Calculated properties

[r2SCAN+rVV10 with HSE06 band edges] PbTe(111)/MoSe2(0001): valence band offset (film relative to the substrate) = 0.81 eV